Computed values

Crystal & Symmetry & System & Theory & Remark & Result \\
\hline
wurtzite GaN & P63mc & B on Ga's site next to P on N's site, charge 0, Cs symmetry, local vibrational mode: the highest of 7 & DFT-r2SCAN & - & share of the mode's kinetic energy (on the defect's B) 0.68; share of the mode's kinetic energy (on an N 1.64 Å from the defect's B, the higher in share of 2 such) 0.08; share of the mode's kinetic energy (on an N 1.64 Å from the defect's B, the lower in share of 2 such) 0.08; share of the mode's kinetic energy (on an N 1.65 Å from the defect's B) 0.06; share of the mode's kinetic energy (on a P 1.96 Å from the defect's B) 0.03; angle of the motion from the c axis (for the defect's B) 72 degrees \\
diamond (carbon) & - & native C interstitial next to an interstitial H atom (C$_{\mathrm{i}}$–H$_{\mathrm{i}}$), charge 0, Cs symmetry, local vibrational mode: the 6th highest of 7, an asymmetric C-C-C stretch & DFT-r2SCAN & - & share of the mode's kinetic energy (on the defect's C) 0.48; share of the mode's kinetic energy (on a C 1.43 Å from the defect's C) 0.26; share of the mode's kinetic energy (on a C 1.44 Å from the defect's C) 0.20; share of the mode's kinetic energy (on the defect's H) 0.02; angle of the motion from a ⟨110⟩ direction (for the defect's C) 1 degrees \\
zinc-blende gallium arsenide & F$\bar{4}$3m & Be on the Ga site next to an interstitial Li atom (Be$_{\mathrm{Ga}}$–Li$_{\mathrm{i}}$), charge 0, C3v symmetry, local vibrational mode: the 3rd highest of 4, 2-fold degenerate & DFT-r2SCAN & may depend on the cell's size and k-points & share of the mode's kinetic energy (on the defect's Li) 0.71; share of the mode's kinetic energy (on a Ga 2.60 Å from the defect's Li, the highest in share of 3 such) 0.06; share of the mode's kinetic energy (on a Ga 2.60 Å from the defect's Li, the 2nd highest in share of 3 such) 0.06; share of the mode's kinetic energy (on a Ga 2.60 Å from the defect's Li, the 3rd highest in share of 3 such) 0.06; share of the mode's kinetic energy (on the defect's Be) 0.05 \\
zinc-blende indium phosphide & - & Be on the In site next to a P-on-In antisite (Be$_{\mathrm{In}}$–P$_{\mathrm{In}}$), charge +1, Cs symmetry, local vibrational mode: the 11th highest of 14 found about its light atoms, mostly of atoms other than the defect's Be and P, in a phonon gap & DFT-r2SCAN & further local modes may be missing; the cell may be too small & share of the mode's kinetic energy (on a P 2.28 Å from the defect's P) 0.32; share of the mode's kinetic energy (on a P 2.29 Å from the defect's Be) 0.13; share of the mode's kinetic energy (on the defect's Be) 0.09; share of the mode's kinetic energy (on a P 2.22 Å from the defect's Be, the higher in share of 2 such) 0.09; share of the mode's kinetic energy (on a P 2.22 Å from the defect's Be, the lower in share of 2 such) 0.08; share of the mode's kinetic energy (on a P 2.29 Å from the defect's P) 0.05 \\
MgO & Fm-3m & B on Mg's site next to Ti on Mg's site, charge +1, C1 symmetry, local vibrational mode: the 2nd highest of 4 & DFT-r2SCAN & - & share of the mode's kinetic energy (on the defect's B) 0.74; share of the mode's kinetic energy (on an O 1.41 Å from the defect's B, the higher in share of 2 such) 0.12; share of the mode's kinetic energy (on an O 1.41 Å from the defect's B, the lower in share of 2 such) 0.11; angle of the motion from a ⟨110⟩ direction (for the defect's B) 1 degrees \\
zinc-blende aluminum arsenide & - & O on the As site next to an interstitial H atom (O$_{\mathrm{As}}$–H$_{\mathrm{i}}$), charge +2, Cs symmetry, local vibrational mode: the 7th highest of 7, in a phonon gap & DFT-r2SCAN & - & share of the mode's kinetic energy (on an Al 1.93 Å from the defect's O, the higher in share of 2 such) 0.18; share of the mode's kinetic energy (on an Al 1.93 Å from the defect's O, the lower in share of 2 such) 0.16; share of the mode's kinetic energy (on the defect's O) 0.12; share of the mode's kinetic energy (on a nearby As, the highest in share of 4 such) 0.11; share of the mode's kinetic energy (on a nearby As, the 2nd highest in share of 4 such) 0.11; share of the mode's kinetic energy (on a nearby As, the 3rd highest in share of 4 such) 0.05 \\
molybdenite (molybdenum disulphide) & P6$_{3}$/mmc & N on the S site next to Ti on the Mo site (N$_{\mathrm{S}}$–Ti$_{\mathrm{Mo}}$), 2H polytype, at the measured lattice, charge -1, Cs symmetry, local vibrational mode: the 4th highest of 5, mostly of atoms other than the defect's N, in a phonon gap & DFT-r2SCAN & - & share of the mode's kinetic energy (on a Ti 1.96 Å from the defect's N) 0.25; share of the mode's kinetic energy (on a nearby S, the highest in share of 3 such) 0.15; share of the mode's kinetic energy (on a nearby S, the 2nd highest in share of 3 such) 0.13; share of the mode's kinetic energy (on a nearby S, the 3rd highest in share of 3 such) 0.13; share of the mode's kinetic energy (on the defect's N) 0.06 \\
alpha-quartz germania & - & Si on the Ge site next to Si on the Ge site (Si$_{\mathrm{Ge}}$–Si$_{\mathrm{Ge}}$), charge 0, C1 symmetry, local vibrational mode: the 8th highest of 16, in a phonon gap & DFT-r2SCAN & - & share of the mode's kinetic energy (on one of the defect's two Si) 0.31; share of the mode's kinetic energy (on an O 1.63 Å from the defect's Si, the higher in share of 2 such) 0.21; share of the mode's kinetic energy (on an O 1.62 Å from the defect's Si, the highest in share of 3 such) 0.10; share of the mode's kinetic energy (on an O 1.62 Å from the defect's Si, the 2nd highest in share of 3 such) 0.08; share of the mode's kinetic energy (on the other of the defect's two Si) 0.04; share of the mode's kinetic energy (on a nearby Ge) 0.04 \\
4H-SiC & P63mc & B on Si's site next to O on C's site, 4H polytype, charge +1, Cs symmetry, local vibrational mode: the 2nd highest of 2, mostly of atoms other than the defect's B and O, in a phonon gap & DFT-r2SCAN & - & share of the mode's kinetic energy (on a C 1.64 Å from the defect's B, the higher in share of 2 such) 0.33; share of the mode's kinetic energy (on a C 1.63 Å from the defect's B) 0.11; share of the mode's kinetic energy (on a C 1.64 Å from the defect's B, the lower in share of 2 such) 0.10; share of the mode's kinetic energy (on the defect's B) 0.05; share of the mode's kinetic energy (on a nearby C, the higher in share of 2 such) 0.04; share of the mode's kinetic energy (on a nearby C, the lower in share of 2 such) 0.03 \\
α-Al2O3 & R-3c & Y on Al's site next to interstitial O, charge +1, C1 symmetry, local vibrational mode: the only one, mainly a stretch of O-O & DFT-r2SCAN & - & share of the mode's kinetic energy (on an O 1.35 Å from the defect's O) 0.48; share of the mode's kinetic energy (on the defect's O) 0.48; angle of the motion from the c axis (for the defect's O) 76 degrees \\
diamond-cubic Ge & Fd-3m & Al on Ge's site next to N on Ge's site, at the measured lattice, charge 0, C3v symmetry, local vibrational mode: the highest of 4, shared by the defect's N and Al & DFT-r2SCAN & - & share of the mode's kinetic energy (on the defect's N) 0.81; share of the mode's kinetic energy (on the defect's Al) 0.17; angle of the motion from a ⟨111⟩ direction (for the defect's N) 0 degrees \\
bixbyite indium(III) oxide & Ia$\bar{3}$ & Ge on the In site next to N on the O site (Ge$_{\mathrm{In}}$–N$_{\mathrm{O}}$), charge +3, C1 symmetry, local vibrational mode: the 2nd highest of 2, mainly a stretch of Ge-N & DFT-r2SCAN & - & share of the mode's kinetic energy (on the defect's N) 0.79; share of the mode's kinetic energy (on a Ge 1.87 Å from the defect's N) 0.13; share of the mode's kinetic energy (on an O 1.36 Å from the defect's N) 0.03; angle of the motion from a ⟨100⟩ direction (for the defect's N) 18 degrees \\